With r2SCAN+rVV10, we obtain for Sr-doped antipolar orthorhombic Pbca Hf0.5Zr0.5O2 with 6.25% Sr on the cation sites and 3.12% charge-compensating O vacancies on the O sites (σ = 0, single SQS configuration, Hf15Zr15Sr2O62) a cell volume per cation of 33.78 Å³.